Relaxed structures from a DFT study of an extra F atom in amorphous Ti47N33O20

They can include metastable forms, forms that only their symmetry keeps from distorting, and reference structures, such as a clean host or a free molecule. Many lattices were held, and may come from another functional. Learned potentials proposed many of the starting structures, and made any amorphous part.

A cell of the glass after its guest was taken out (40 N, 24 O and 56 Ti atoms), relaxed in r2SCAN:
120
Lattice="10.7006 -0.3359 0.0496 -0.3339 10.9303 0.0815 0.0476 0.0807 11.099" pbc="T T T"
O 3.62 2.866 0.425
Ti 1.797 2.215 0.478
Ti 4.11 6.958 0.547
O 8.347 7.132 0.549
N 9.738 2.517 0.603
N 0.2 8.652 0.688
O 1.457 4.141 0.976
Ti 10.219 4.406 1.032
Ti 6.914 5.845 1.296
N 3.365 8.977 1.283
N 9.016 10.537 1.289
N 6.308 3.542 1.427
Ti 7.251 8.83 1.354
N 5.806 7.474 1.678
Ti 3.149 -0.016 1.754
Ti 6.487 1.267 1.776
N 4.144 5.301 1.807
Ti 1.677 8.026 1.866
N 1.268 1.114 2.101
O 8.666 5.008 2.081
Ti 2.255 5.29 2.24
O 0.463 6.209 2.206
Ti 0.02 10.195 2.16
N 6.147 10.231 2.222
Ti 9.44 6.96 2.255
N 4.599 1.318 2.351
Ti 9.863 1.381 2.366
Ti 4.566 3.271 2.532
Ti 4.822 8.933 2.696
N 8.321 8.573 2.982
N 7.922 1.663 3.118
Ti 7.4 3.675 3.111
O 2.77 3.703 3.4
O 6.453 5.506 3.417
N 0.592 8.72 3.463
Ti 7.651 10.514 3.55
Ti 4.542 6.227 3.649
O 2.532 6.69 3.626
O 9.96 -0.277 3.762
Ti 1.654 2.097 3.796
O -0.062 2.947 3.76
O 3.577 10.097 3.798
Ti 7.212 7.226 4.01
Ti 4.871 0.865 4.318
N 5.676 3.063 4.293
N 9.319 6.648 4.254
N 5.302 7.916 4.406
Ti 0.67 6.886 4.538
N 1.579 0.363 4.717
Ti 9.569 8.63 4.657
Ti 1.988 9.559 4.832
O 6.641 0.135 4.911
N 8.296 3.863 5.098
Ti 7.431 2.07 5.212
Ti 3.773 3.382 5.247
O 4.338 5.31 5.291
Ti 10.525 -0.033 5.721
Ti 10.099 3.04 5.682
O 0.19 5.372 5.741
O 1.857 2.844 5.785
Ti 8.868 5.559 5.8
Ti 6.217 4.549 5.852
N 7.15 6.563 5.954
N 1.183 8.055 5.962
N 9.044 1.232 6.061
N 4.469 1.543 6.115
Ti 5.72 7.808 6.316
Ti 2.523 0.953 6.358
Ti 7.449 10.331 6.473
N 9.271 9.245 6.604
O 2.935 9.977 6.58
O 6.742 2.847 6.957
O 4.031 7.369 7.235
O 5.63 9.638 7.187
N 0.769 0.767 7.357
Ti 8.439 7.621 7.496
Ti 2.335 8.185 7.502
Ti 4.59 0.093 7.552
Ti 4.856 2.891 7.742
N 10.511 3.177 7.652
Ti 1.827 3.132 7.825
N 5.579 4.977 7.81
Ti 0.179 5.522 7.816
Ti 3.594 5.517 7.833
N 8.841 5.579 7.904
Ti 9.604 1.227 8.027
O 7.828 -0.027 8.207
Ti -0.192 9.791 8.228
N 3.254 1.617 8.337
Ti 7.344 4.192 8.401
O 6.738 7.689 8.372
N 1.795 6.548 8.498
N 1.729 9.368 9.05
Ti 6.767 1.286 9.168
N 8.474 2.415 9.242
N 9.701 7.825 9.168
Ti 6.084 9.368 9.228
Ti 1.631 0.759 9.297
Ti 5.666 6.353 9.357
N 10.224 -0.199 9.556
N 5.203 -0.077 9.587
N 5.755 2.929 9.696
Ti 10.224 3.304 9.697
N 1.38 2.878 9.769
Ti 8.906 6.068 9.94
N 3.922 5.597 9.995
Ti 0.814 7.686 9.982
O 4.765 8.165 10.035
Ti 4.207 1.573 10.066
Ti 1.99 4.995 10.063
N 0.013 5.631 10.231
N 6.994 5.246 10.286
Ti 3.314 9.691 10.413
O 7.381 9.394 10.558
Ti 9.185 0.93 10.832
Ti 9.422 9.115 10.828
Ti 7.63 3.342 10.89
N 2.695 0.471 10.99
Ti 5.035 4.236 11.027
O 7.24 1.232 11.123

A cell of the glass after its guest was taken out (40 N, 24 O and 56 Ti atoms), relaxed in r2SCAN:
120
Lattice="10.7006 -0.3359 0.0496 -0.3339 10.9303 0.0815 0.0476 0.0807 11.099" pbc="T T T"
O 3.678 2.885 0.366
Ti 1.869 2.229 0.468
N 9.699 2.537 0.588
Ti 4.105 6.964 0.609
O 8.365 7.133 0.561
N 0.182 8.687 0.635
O 1.47 4.145 0.998
Ti 10.247 4.394 1.04
Ti 6.953 5.83 1.324
N 3.399 9.023 1.25
N 8.976 10.543 1.276
N 6.368 3.569 1.403
Ti 7.278 8.834 1.357
Ti 3.19 -0.002 1.736
N 5.86 7.454 1.736
Ti 1.669 8.07 1.721
Ti 6.499 1.236 1.75
N 4.171 5.258 1.79
N 1.256 1.076 2.034
O 8.733 5.026 2.107
Ti -0.006 10.206 2.133
N 6.155 10.221 2.222
N 4.631 1.355 2.34
Ti 9.826 1.385 2.319
Ti 2.308 5.26 2.296
O 0.594 6.268 2.293
Ti 9.496 6.973 2.26
Ti 4.666 3.346 2.53
Ti 4.827 8.914 2.701
N 8.379 8.567 2.978
N 7.929 1.649 3.096
Ti 7.484 3.668 3.102
O 2.788 3.468 3.242
N 0.699 8.697 3.398
O 6.488 5.471 3.49
Ti 7.674 10.503 3.549
Ti 4.557 6.214 3.638
O 9.976 -0.284 3.748
Ti 1.587 2.052 3.744
O 10.607 2.633 3.727
O 3.601 10.12 3.761
Ti 7.232 7.249 4.006
O 2.656 6.028 4.091
N 9.385 6.64 4.245
Ti 4.912 0.919 4.288
N 5.718 3.037 4.27
N 5.27 7.871 4.438
Ti 0.738 6.794 4.543
Ti 9.67 8.605 4.641
N 1.558 0.323 4.693
Ti 2.015 9.56 4.78
O 6.651 0.151 4.909
Ti 3.692 3.396 5.112
N 8.349 3.871 5.074
Ti 7.443 2.088 5.195
Ti 10.521 -0.047 5.719
O 1.652 2.793 5.692
Ti 10.165 3.014 5.665
Ti 6.285 4.603 5.71
O 0.239 5.375 5.804
Ti 8.933 5.56 5.786
N 7.223 6.584 5.926
N 1.175 8.081 5.896
N 9.062 1.243 6.043
N 4.438 1.627 6.059
Ti 2.491 0.985 6.303
Ti 5.732 7.758 6.331
Ti 7.439 10.32 6.46
N 9.273 9.238 6.578
O 2.921 10.016 6.554
O 6.72 2.901 6.919
O 3.273 4.13 6.935
O 5.612 9.656 7.159
N 0.765 0.77 7.35
O 3.993 7.445 7.271
Ti 4.607 0.167 7.468
Ti 8.446 7.628 7.48
Ti 2.296 8.262 7.467
Ti 4.849 3.015 7.649
N 10.503 3.173 7.668
N 5.611 5.113 7.729
Ti 1.776 3.164 7.825
Ti 0.126 5.534 7.889
N 8.837 5.598 7.896
Ti 9.602 1.236 8.015
Ti 3.561 5.687 7.986
O 7.825 -0.019 8.189
Ti -0.221 9.82 8.221
N 3.221 1.647 8.284
O 6.743 7.738 8.34
Ti 7.327 4.235 8.385
N 1.762 6.608 8.502
N 1.711 9.425 9.033
Ti 6.752 1.328 9.101
N 8.472 2.424 9.215
N 9.668 7.85 9.152
Ti 6.076 9.407 9.209
Ti 1.633 0.743 9.285
Ti 5.714 6.414 9.366
N 5.186 -0.033 9.508
N 10.209 -0.159 9.55
N 5.763 2.999 9.604
Ti 10.209 3.317 9.707
N 1.38 2.885 9.778
Ti 8.894 6.087 9.948
Ti 0.796 7.739 9.948
Ti 4.215 1.635 9.979
N 3.936 5.652 10.027
Ti 1.96 5.044 10.112
O 4.798 8.192 10.07
N 6.998 5.273 10.288
N -0.005 5.655 10.253
Ti 3.328 9.727 10.384
O 7.363 9.399 10.554
Ti 9.142 0.948 10.814
Ti 9.396 9.149 10.796
Ti 7.622 3.359 10.854
N 2.751 0.507 10.96
Ti 5.069 4.288 11.002
O 7.191 1.244 11.068

A cell of the glass with one added F atom (1 F, 40 N, 24 O and 56 Ti atoms), relaxed in r2SCAN:
121
Lattice="10.7006 -0.3359 0.0496 -0.3339 10.9303 0.0815 0.0476 0.0807 11.099" pbc="T T T"
O 2.137 6.844 0.234
Ti 1.618 2.402 0.471
O 3.589 2.883 0.458
Ti 4.135 6.999 0.485
O 8.209 7.155 0.497
N 9.945 2.596 0.607
N 0.075 8.707 0.771
O 1.521 4.359 0.93
Ti 10.286 4.544 0.929
N 3.352 9.108 1.207
Ti 6.879 5.831 1.31
Ti 7.152 8.794 1.332
N 9.044 10.643 1.262
N 6.308 3.565 1.38
Ti 3.061 0.088 1.611
Ti 6.52 1.272 1.721
N 4.069 5.304 1.787
N 5.743 7.44 1.799
Ti 1.685 8.123 1.825
O 8.665 4.979 1.999
N 1.271 1.153 2.079
Ti 9.379 6.944 2.151
Ti -0.013 10.239 2.162
N 6.14 10.26 2.19
N 4.609 1.297 2.275
Ti 9.897 1.425 2.331
O 0.436 6.227 2.328
Ti 4.548 3.243 2.454
Ti 2.235 5.235 2.472
Ti 4.76 9.019 2.719
N 8.304 8.611 2.903
N 7.942 1.669 3.081
Ti 7.417 3.663 3.055
O 2.736 3.653 3.41
O 6.467 5.47 3.433
Ti 4.613 6.338 3.424
O 2.597 6.922 3.453
N 0.586 8.771 3.475
Ti 7.656 10.528 3.514
O 9.969 -0.257 3.763
Ti 1.661 2.013 3.81
O -0.032 2.918 3.798
O 3.548 10.134 3.846
Ti 7.171 7.263 3.932
N 5.711 3.041 4.224
N 9.255 6.676 4.162
Ti 4.898 0.862 4.26
Ti 0.594 6.846 4.415
N 5.343 8.049 4.396
Ti 9.526 8.638 4.619
N 1.623 0.324 4.786
Ti 1.921 9.464 4.75
O 6.67 0.142 4.88
N 8.31 3.885 5.036
Ti 3.849 3.29 5.142
Ti 7.463 2.071 5.163
O 4.312 5.343 5.163
Ti 10.53 -0.058 5.74
Ti 10.088 3.08 5.656
Ti 6.286 4.571 5.702
O 0.116 5.392 5.662
Ti 8.833 5.613 5.724
O 1.878 2.882 5.801
N 7.143 6.641 5.887
N 1.288 7.993 5.935
N 9.065 1.237 6.05
N 4.482 1.527 6.07
Ti 5.751 7.926 6.269
Ti 2.499 1.092 6.415
Ti 7.454 10.371 6.471
N 9.312 9.245 6.607
F 2.896 9.982 6.66
O 6.784 2.873 6.875
Ti 3.931 5.44 7.086
O 4.09 7.402 7.197
O 5.604 9.728 7.177
N 0.759 0.703 7.376
Ti 2.242 7.649 7.55
Ti 8.44 7.675 7.511
Ti 4.602 0.202 7.596
N 10.569 3.219 7.62
Ti 4.935 2.9 7.689
Ti 2.004 3.55 7.693
N 5.701 4.989 7.732
Ti 0.023 5.533 7.792
N 2.071 5.6 7.847
N 8.782 5.665 7.864
Ti 9.596 1.259 8.027
O 7.84 -0.006 8.221
Ti -0.091 9.746 8.24
N 3.246 1.776 8.286
Ti 7.442 4.209 8.293
O 6.717 7.747 8.345
N 1.762 8.931 9.036
Ti 1.463 1.211 9.232
Ti 6.759 1.298 9.186
N 8.491 2.461 9.207
N 9.626 7.886 9.203
Ti 6.064 9.436 9.194
Ti 5.68 6.357 9.293
N 10.254 -0.249 9.535
N 5.16 -0.003 9.638
N 5.73 2.935 9.684
N 1.618 3.242 9.677
Ti 10.313 3.309 9.676
N 4.035 5.622 10.003
N 0.058 5.671 10.007
Ti 8.874 6.113 9.965
O 4.778 8.202 10.039
Ti 4.121 1.635 10.05
Ti 2.077 5.199 10.082
N 6.995 5.242 10.218
Ti 0.704 7.734 10.243
Ti 3.264 9.761 10.328
O 7.337 9.444 10.568
Ti 9.335 1.015 10.777
Ti 7.654 3.396 10.849
Ti 9.353 9.197 10.814
N 2.534 0.554 10.863
Ti 5.018 4.242 11.023
O 7.349 1.301 11.112

A cell of the glass after its guest was taken out (40 N, 24 O and 56 Ti atoms), relaxed in r2SCAN:
120
Lattice="10.7006 -0.3359 0.0496 -0.3339 10.9303 0.0815 0.0476 0.0807 11.099" pbc="T T T"
O 2.125 6.826 0.278
Ti 1.625 2.394 0.477
O 3.591 2.88 0.458
Ti 4.127 7 0.485
O 8.211 7.146 0.493
N 9.921 2.594 0.6
N 0.068 8.696 0.794
O 1.506 4.346 0.943
Ti 10.277 4.536 0.934
N 3.35 9.094 1.201
Ti 6.88 5.823 1.304
Ti 7.158 8.784 1.321
N 9.046 10.641 1.258
N 6.302 3.561 1.375
Ti 3.059 0.079 1.613
Ti 6.516 1.261 1.71
N 4.07 5.304 1.781
N 5.747 7.43 1.791
Ti 1.684 8.125 1.853
O 8.665 4.978 2.006
N 1.274 1.151 2.084
Ti 9.383 6.94 2.153
Ti -0.011 10.239 2.171
N 6.144 10.249 2.17
N 4.611 1.282 2.285
Ti 9.892 1.423 2.324
O 0.437 6.231 2.356
Ti 4.551 3.229 2.45
Ti 2.236 5.239 2.466
Ti 4.771 9.009 2.699
N 8.3 8.611 2.898
Ti 7.414 3.659 3.048
N 7.936 1.667 3.072
O 2.74 3.641 3.383
O 6.465 5.463 3.43
Ti 4.615 6.334 3.415
O 2.6 6.924 3.453
N 0.593 8.8 3.519
Ti 7.651 10.527 3.506
O 9.973 -0.248 3.759
Ti 1.65 2.024 3.827
O -0.042 2.919 3.794
O 3.554 10.115 3.818
Ti 7.168 7.257 3.924
N 5.703 3.037 4.221
N 9.254 6.685 4.162
Ti 4.865 0.849 4.284
Ti 0.609 6.879 4.434
N 5.343 8.044 4.388
Ti 9.509 8.647 4.6
N 1.649 0.334 4.809
Ti 1.99 9.486 4.795
O 6.65 0.15 4.873
N 8.306 3.89 5.039
Ti 7.457 2.071 5.155
Ti 3.828 3.302 5.15
O 4.305 5.346 5.155
Ti 10.525 -0.045 5.725
Ti 10.085 3.091 5.657
Ti 6.285 4.566 5.698
O 0.122 5.414 5.67
Ti 8.837 5.622 5.723
O 1.885 2.92 5.782
N 7.142 6.637 5.881
N 9.059 1.241 6.046
N 1.426 8.008 5.975
N 4.45 1.564 6.07
Ti 5.757 7.918 6.264
Ti 2.447 1.082 6.474
Ti 7.454 10.373 6.452
N 9.343 9.247 6.594
O 6.774 2.863 6.876
Ti 3.922 5.43 7.073
O 5.589 9.726 7.148
O 4.153 7.379 7.268
N 0.723 0.739 7.387
Ti 4.623 0.209 7.532
Ti 8.463 7.689 7.513
N 10.56 3.235 7.619
Ti 2.294 7.648 7.605
Ti 4.916 2.927 7.691
Ti 1.986 3.558 7.696
N 5.698 4.981 7.724
Ti 0.026 5.551 7.799
N 2.077 5.594 7.855
N 8.779 5.672 7.865
Ti 9.581 1.25 8.025
O 7.848 -0.025 8.21
Ti -0.042 9.749 8.227
N 3.24 1.776 8.3
Ti 7.441 4.211 8.282
O 6.734 7.755 8.338
Ti 6.74 1.301 9.141
N 1.794 8.915 9.088
Ti 1.455 1.218 9.244
N 8.477 2.459 9.191
N 9.647 7.889 9.196
Ti 6.072 9.438 9.191
Ti 5.663 6.363 9.264
N 5.136 -0.016 9.594
N 9.933 10.674 9.621
N 5.72 2.935 9.683
N 1.605 3.242 9.68
Ti 10.299 3.31 9.674
Ti 4.125 1.628 10.04
N 4.026 5.632 10.005
N 0.05 5.667 10.014
Ti 8.866 6.112 9.961
O 4.792 8.201 10.046
Ti 2.068 5.193 10.091
N 6.979 5.247 10.207
Ti 0.698 7.72 10.269
Ti 3.255 9.746 10.325
O 7.349 9.438 10.557
Ti 9.32 1.011 10.771
Ti 7.634 3.387 10.831
Ti 9.364 9.198 10.81
N 2.547 0.55 10.865
Ti 5.011 4.248 11.017
O 7.327 1.29 11.086

A cell of the glass with one added F atom (1 F, 40 N, 24 O and 56 Ti atoms), relaxed in r2SCAN:
121
Lattice="10.7006 -0.3359 0.0496 -0.3339 10.9303 0.0815 0.0476 0.0807 11.099" pbc="T T T"
O 7.307 1.166 0.061
O 2.139 6.763 0.316
Ti 1.409 2.32 0.509
F 3.575 2.856 0.47
Ti 4.136 6.958 0.52
O 8.221 7.105 0.54
N 9.962 2.523 0.652
N 0.079 8.625 0.839
O 1.532 4.263 0.948
Ti 10.299 4.489 0.969
N 3.345 9.052 1.238
N 9.04 10.553 1.298
N 6.339 3.514 1.439
Ti 6.901 5.782 1.357
Ti 7.162 8.754 1.375
Ti 3.042 0.03 1.654
Ti 6.51 1.231 1.764
N 4.09 5.221 1.8
N 5.755 7.385 1.849
Ti 1.695 8.064 1.913
N 1.259 1.066 2.119
O 8.688 4.928 2.052
Ti 9.401 6.885 2.196
Ti -0.015 10.154 2.223
N 6.126 10.219 2.23
N 4.557 1.3 2.3
Ti 9.899 1.331 2.389
O 0.451 6.143 2.363
Ti 2.259 5.158 2.476
Ti 4.626 3.234 2.558
Ti 4.758 8.964 2.754
N 8.312 8.554 2.947
N 7.934 1.609 3.119
Ti 7.458 3.609 3.097
O 2.757 3.588 3.427
O 6.478 5.41 3.473
Ti 4.624 6.286 3.451
O 2.598 6.807 3.501
N 0.625 8.722 3.556
Ti 7.643 10.47 3.562
Ti 1.669 1.961 3.85
O -0.025 2.856 3.836
O 3.515 10.076 3.846
O 9.619 10.613 3.888
Ti 7.171 7.216 3.964
N 9.281 6.63 4.206
Ti 4.873 0.809 4.299
N 5.715 2.985 4.273
N 5.339 8 4.437
Ti 0.64 6.815 4.466
Ti 9.555 8.58 4.654
N 1.586 0.282 4.809
O 6.662 0.092 4.924
Ti 2.018 9.475 5.005
N 8.313 3.829 5.082
Ti 7.458 2.012 5.204
Ti 3.831 3.233 5.201
O 4.321 5.287 5.2
Ti 10.093 3.031 5.688
Ti 6.286 4.511 5.737
O 0.122 5.325 5.689
Ti 10.52 -0.095 5.777
O 1.886 2.816 5.824
Ti 8.845 5.561 5.756
N 7.152 6.579 5.917
N 1.275 7.877 6.017
N 9.055 1.19 6.09
N 4.488 1.475 6.119
Ti 5.767 7.863 6.301
Ti 2.499 0.958 6.449
Ti 7.465 10.316 6.505
N 9.325 9.19 6.642
O 2.865 9.947 6.736
O 6.784 2.799 6.922
Ti 3.92 5.376 7.115
O 5.643 9.656 7.207
O 4.152 7.328 7.285
N 0.737 0.677 7.418
Ti 8.469 7.616 7.547
Ti 4.569 0.061 7.57
Ti 2.299 7.671 7.597
Ti 4.932 2.847 7.718
N 10.57 3.173 7.652
Ti 2.002 3.477 7.72
N 5.701 4.917 7.761
Ti 0.043 5.483 7.82
N 2.081 5.554 7.887
N 8.794 5.607 7.893
Ti 9.596 1.213 8.056
O 7.85 -0.055 8.253
N 3.24 1.698 8.306
Ti 7.455 4.152 8.319
Ti -0.072 9.689 8.277
O 6.755 7.691 8.382
N 1.76 8.879 9.138
Ti 6.773 1.244 9.23
N 8.497 2.405 9.243
N 9.647 7.824 9.242
Ti 6.082 9.37 9.231
Ti 1.448 1.148 9.278
Ti 5.668 6.303 9.278
N 5.18 -0.079 9.634
N 5.71 2.865 9.74
N 1.639 3.185 9.713
Ti 10.322 3.251 9.709
N 9.938 10.607 9.662
Ti 4.141 1.523 10.02
N 0.058 5.609 10.045
N 4.032 5.583 10.035
Ti 8.871 6.055 9.998
Ti 2.084 5.149 10.1
O 4.793 8.136 10.074
N 6.984 5.183 10.248
Ti 0.71 7.665 10.304
Ti 3.279 9.689 10.354
O 7.346 9.388 10.605
Ti 9.348 0.94 10.819
N 2.575 0.547 10.908
Ti 7.646 3.334 10.878
Ti 9.364 9.127 10.863
Ti 5.12 4.292 11.055

A cell of the glass after its guest was taken out (40 N, 24 O and 56 Ti atoms), relaxed in r2SCAN:
120
Lattice="10.7006 -0.3359 0.0496 -0.3339 10.9303 0.0815 0.0476 0.0807 11.099" pbc="T T T"
O 7.309 1.164 0.051
O 2.134 6.763 0.323
Ti 1.517 2.294 0.508
Ti 4.129 6.965 0.509
O 8.227 7.099 0.538
N 9.92 2.541 0.644
N 0.082 8.63 0.842
O 1.548 4.244 0.95
Ti 10.311 4.473 0.976
N 3.34 9.072 1.237
Ti 6.899 5.776 1.342
N 9.053 10.57 1.298
N 6.325 3.495 1.426
Ti 7.151 8.738 1.374
Ti 3.042 0.089 1.648
Ti 6.517 1.228 1.755
N 4.074 5.204 1.767
N 5.745 7.379 1.837
Ti 1.701 8.075 1.913
O 8.678 4.919 2.038
N 1.249 1.073 2.128
Ti 9.4 6.877 2.197
Ti -0.019 10.16 2.229
N 6.132 10.211 2.228
N 4.579 1.26 2.288
Ti 9.898 1.344 2.381
O 0.446 6.127 2.366
Ti 4.566 3.18 2.496
Ti 2.258 5.15 2.473
Ti 4.749 8.967 2.748
N 8.311 8.554 2.942
N 7.934 1.608 3.119
Ti 7.429 3.603 3.097
Ti 4.626 6.28 3.426
O 2.762 3.603 3.458
O 6.47 5.41 3.454
O 2.599 6.801 3.496
N 0.628 8.723 3.558
Ti 7.639 10.466 3.562
O -0.03 2.87 3.83
Ti 1.666 1.967 3.861
O 3.516 10.067 3.861
O 9.615 10.616 3.888
Ti 7.173 7.209 3.96
N 9.283 6.63 4.205
Ti 4.875 0.795 4.299
N 5.718 2.981 4.262
N 5.341 7.99 4.428
Ti 0.643 6.819 4.463
Ti 9.552 8.58 4.654
N 1.583 0.287 4.81
O 6.665 0.088 4.926
Ti 2.017 9.478 5.013
N 8.307 3.83 5.082
Ti 7.454 2.013 5.207
Ti 3.854 3.226 5.196
O 4.331 5.276 5.194
Ti 10.091 3.034 5.683
Ti 6.292 4.51 5.743
O 0.122 5.324 5.688
Ti 10.516 -0.095 5.777
O 1.895 2.815 5.826
Ti 8.846 5.561 5.755
N 7.153 6.579 5.916
N 1.265 7.88 6.023
N 9.054 1.191 6.091
N 4.495 1.475 6.121
Ti 5.766 7.863 6.295
Ti 2.505 0.957 6.45
Ti 7.462 10.317 6.514
N 9.319 9.191 6.643
O 2.867 9.949 6.741
O 6.791 2.802 6.936
Ti 3.93 5.381 7.111
O 5.638 9.656 7.217
O 4.14 7.333 7.26
N 0.736 0.677 7.412
Ti 4.57 0.069 7.577
Ti 8.462 7.617 7.551
Ti 2.298 7.672 7.595
Ti 4.936 2.852 7.721
N 10.576 3.171 7.655
Ti 2.015 3.48 7.714
N 5.705 4.918 7.767
Ti 0.052 5.476 7.823
N 2.086 5.556 7.883
N 8.805 5.61 7.893
Ti 9.596 1.217 8.057
O 7.845 -0.046 8.261
N 3.243 1.707 8.305
Ti 7.461 4.161 8.332
Ti -0.076 9.687 8.275
O 6.75 7.687 8.392
N 1.756 8.873 9.135
Ti 6.761 1.257 9.229
N 8.494 2.419 9.246
N 9.648 7.824 9.246
Ti 6.077 9.379 9.239
Ti 1.454 1.149 9.26
Ti 5.679 6.294 9.302
N 5.171 -0.06 9.65
N 1.665 3.176 9.715
Ti 10.334 3.243 9.716
N 9.934 10.607 9.658
N 5.682 2.872 9.77
Ti 4.129 1.571 10.046
N 0.069 5.606 10.05
N 4.031 5.587 10.031
Ti 8.888 6.057 9.998
Ti 2.094 5.123 10.114
O 4.792 8.14 10.07
N 7.003 5.174 10.253
Ti 0.714 7.672 10.309
Ti 3.278 9.716 10.368
O 7.347 9.382 10.611
Ti 9.349 0.947 10.815
N 2.557 0.57 10.894
Ti 7.671 3.34 10.895
Ti 9.367 9.133 10.864
Ti 5.048 4.264 11.085

A cell of the glass with one added F atom (1 F, 40 N, 24 O and 56 Ti atoms), relaxed in r2SCAN:
121
Lattice="10.7006 -0.3359 0.0496 -0.3339 10.9303 0.0815 0.0476 0.0807 11.099" pbc="T T T"
O 3.615 2.907 0.426
N 2.213 6.677 0.375
Ti 1.723 2.275 0.498
O 8.231 7.106 0.549
N 9.801 2.537 0.614
Ti 4.182 7.182 0.616
N 0.105 8.657 0.813
O 1.415 4.155 1.022
Ti 10.221 4.436 1.004
N 3.426 9.071 1.251
N 9.045 10.568 1.287
N 6.355 3.522 1.412
Ti 6.845 5.788 1.371
Ti 7.201 8.799 1.386
Ti 3.097 0.025 1.684
N 4.266 5.304 1.736
Ti 6.529 1.241 1.751
N 5.83 7.448 1.93
Ti 1.711 8.062 1.885
N 1.266 1.103 2.107
O 8.643 4.971 2.062
Ti 2.35 5.42 2.062
Ti 9.394 6.906 2.206
Ti -0.007 10.188 2.211
N 6.169 10.242 2.239
N 4.618 1.283 2.27
O 0.402 6.177 2.324
Ti 9.88 1.365 2.362
Ti 4.54 3.227 2.442
Ti 4.798 9.008 2.803
N 8.329 8.582 2.952
N 7.941 1.629 3.127
Ti 7.418 3.617 3.099
O 2.776 3.68 3.331
O 6.48 5.426 3.529
Ti 4.629 6.303 3.473
O 2.556 6.767 3.501
N 0.603 8.736 3.537
Ti 7.65 10.505 3.583
Ti 1.679 2.087 3.787
O -0.054 2.881 3.813
O 3.521 10.135 3.827
O 9.628 10.639 3.866
Ti 7.158 7.256 3.954
N 5.694 3.008 4.242
N 9.284 6.654 4.206
Ti 4.889 0.866 4.28
Ti 0.658 6.844 4.457
N 5.307 8.024 4.47
Ti 9.531 8.612 4.65
N 1.588 0.356 4.756
O 6.652 0.111 4.933
Ti 1.965 9.519 4.859
Ti 3.822 3.28 5.135
N 8.306 3.848 5.075
Ti 7.441 2.035 5.202
O 4.288 5.326 5.188
Ti 10.531 -0.067 5.749
Ti 10.077 3.047 5.671
Ti 6.269 4.553 5.721
O 0.146 5.339 5.673
Ti 8.852 5.576 5.746
O 1.889 2.85 5.807
N 7.168 6.612 5.923
N 1.312 7.9 5.984
N 9.049 1.199 6.075
N 4.467 1.511 6.092
Ti 5.79 7.88 6.314
Ti 2.51 0.973 6.394
Ti 7.46 10.321 6.504
N 9.331 9.207 6.636
O 2.896 9.952 6.675
O 6.761 2.856 6.895
Ti 3.859 5.4 7.079
O 5.631 9.671 7.23
O 4.17 7.343 7.34
N 0.764 0.701 7.387
Ti 2.481 8.207 7.426
Ti 8.479 7.619 7.528
Ti 4.596 0.12 7.589
N 10.552 3.18 7.643
Ti 4.914 2.866 7.691
Ti 2.003 3.384 7.74
N 5.648 4.975 7.766
Ti 0.091 5.447 7.78
N 8.83 5.617 7.864
Ti 9.595 1.199 8.048
N 2.112 5.417 7.998
O 7.843 -0.061 8.255
N 3.255 1.716 8.317
Ti 7.432 4.187 8.3
Ti -0.108 9.702 8.278
O 6.794 7.698 8.419
N 1.738 8.951 9.093
Ti 6.756 1.257 9.182
N 8.471 2.409 9.191
N 9.672 7.824 9.248
Ti 6.078 9.387 9.245
Ti 1.478 1.106 9.27
Ti 5.731 6.359 9.26
N 5.173 -0.052 9.65
N 9.917 10.634 9.643
N 5.742 2.902 9.683
N 1.548 3.109 9.72
Ti 10.264 3.237 9.698
F 3.994 5.474 9.967
Ti 8.894 6.067 9.978
O 4.737 8.077 10.014
Ti 4.153 1.605 10.076
N 0.04 5.612 10.057
Ti 1.892 5.058 10.165
N 7.001 5.207 10.215
Ti 0.792 7.679 10.324
Ti 3.277 9.745 10.377
O 7.355 9.398 10.603
Ti 9.282 0.929 10.808
Ti 7.656 3.336 10.837
Ti 9.373 9.117 10.84
N 2.569 0.498 10.902
O 7.316 1.245 11.116
Ti 5.163 4.216 11.069
